Simulation summary

| compound | case | theory | remark | energy of the final state relative to the neutral passivated site alone and an electron at the conduction edge of Si [eV] |
|---|---|---|---|---|
| SiO2 on Si(001) (model 2) | Si dangling bond (backed by three Si, a model of the Pb1 centre) near the interface, 1.1 Å into the Si from interface 2, total charge -1, reaction: Si-H → H in one of that atom's back bonds | r2SCAN meta-GGA | one path at one site in one model; the bonds that change differ from those named; the same calculation in HSE06 missed its lab check | 1.79 |